Crystal	Symmetry	System	Method	Calculated smallest direct gap [eV]	lab value
trigonal Cu2InAlO4	#164	-1% [0001] uniaxial strain	DFT-HSE06	3.255	-
ferroelectric LiNbO3	R3c	+3% biaxial strain in the (11-20) plane	PBE0@PBE	5.964	unstrained LiNbO3 (R3c): smallest direct gap = 4.0 eV (single crystal, 298 K, direct transition)